Computed values

With r2SCAN, we obtain for a (010)-oriented surface of Ag2GeHgSeTe3 (Cm) (13.3 Å thick film) an E_surf of 0.32 J/m2. With HSE06, we obtain for a (0001)-oriented surface of PdPt3 (P63/mmc) (4.6 Å thick film) (remark: doubtful: it includes the strain energy of another functional's geometry) an E_surf of 1.35 J/m2. With r2SCAN+SOC, we obtain for a (110)-oriented surface of Pd2TaZn (P4/mmm) (8.0 Å thick film) (remark: doubtful: it includes the strain energy of another functional's geometry) an E_surf of 2.08 J/m2. Calculations on a (100)-oriented surface of FePt2Zr5 (Pbam) (7.2 Å thick film) with PET-OMat-S (machine-learned potential) yield an E_surf of 1.27 J/m2. Calculations on a (010)-oriented surface of Cl4HgK2 (C2/m) (10.4 Å thick film) with HSE06 yield an E_surf of 0.06 J/m2. Calculations on a (11-20)-oriented surface of BeMgTe4Zn2 (P3m1) (4.2 Å thick film) with HISS (remark: doubtful: it includes the strain energy of another functional's geometry) yield an E_surf of 0.22 J/m2. With vdW-DF3-opt1, we obtain for the (100) surface of ZrCoBC (P4/nmm) (10.1 Å film) (remark: doubtful: it includes the strain energy of another functional's geometry) an E_surf of 3.20 J/m2. With r2SCAN+D3(BJ)-ATM, we obtain for the (10-10) surface of MgRh3In2 (P-3m1) (15.5 Å film) an E_surf of 2.15 J/m2. Calculations on a (010)-oriented surface of FeSiU (Pnma) (7.7 Å thick film) with LDA (remark: doubtful: it includes the strain energy of another functional's geometry) yield an E_surf of 1.99 J/m2. With PET-MAD-S 1.6 (machine-learned potential), we obtain for the (10-10) surface of MoIr3 (P63/mmc) (4.7 Å film) an E_surf of 3.04 J/m2. Calculations on a (100)-oriented surface of AlNi2Ti2 (P4/mbm) (6.7 Å thick film) with r2SCAN yield an E_surf of 2.51 J/m2. Calculations on a (010)-oriented surface of C6TaV5 (C2/m) (8.9 Å thick film) with PET-OMAD-S (machine-learned potential) yield an E_surf of 3.23 J/m2. Calculations on a (10-11)-oriented surface of Ir2Pd3 (R-3m) (4.7 Å thick film) with PBEsol yield an E_surf of 2.33 J/m2. Calculations on the (010) surface of TaNb2Mo2Si10 (Fmmm) (8.0 Å film) with HSE06 (remark: doubtful: it includes the strain energy of another functional's geometry) yield an E_surf of 2.13 J/m2. With HSE06, we obtain for a (100)-oriented surface of In2Rh2Sn (P4/mbm) (3.5 Å thick film) (remark: doubtful: it includes the strain energy of another functional's geometry) an E_surf of 1.32 J/m2. With PBEsol, we obtain for a (101)-oriented surface of C4HfZr4 (I4/m) (11.8 Å thick film) an E_surf of 2.52 J/m2. Calculations on a (110)-oriented surface of Pd4RhY5 (P4/mmm) (4.9 Å thick film) with r2SCAN yield an E_surf of 1.07 J/m2. With PBEsol, we obtain for a (010)-oriented surface of Au2Ca2GaMg3 (Cm) (6.5 Å thick film) an E_surf of 0.93 J/m2. With HSE06, we obtain for a (100)-oriented surface of CS5Y5 (C2/m) (11.5 Å thick film) (remark: doubtful: it includes the strain energy of another functional's geometry) an E_surf of 1.33 J/m2. Calculations on a (110)-oriented surface of BaO3Sn2 (C2/c) (5.0 Å thick film) with MACE-MPA-0 (machine-learned potential) yield an E_surf of 0.16 J/m2. With PET-MAD-S 1.6 (machine-learned potential), we obtain for a (110)-oriented surface of TiV2 (I4/mmm) (4.3 Å thick film) an E_surf of 2.31 J/m2. With LDA, we obtain for the (110) surface of WIr2Ga (P4/mmm) (6.0 Å film) (remark: doubtful: it includes the strain energy of another functional's geometry) an E_surf of 3.21 J/m2. Calculations on the (110) surface of Co2ZnAl3 (P4/mmm) (4.0 Å film) with HSE06 (remark: doubtful: it includes the strain energy of another functional's geometry) yield an E_surf of 1.31 J/m2. With WC, we obtain for the (100) surface of In4AlN5 (I-4m2) (6.9 Å film) (remark: doubtful: it includes the strain energy of another functional's geometry) an E_surf of 1.55 J/m2.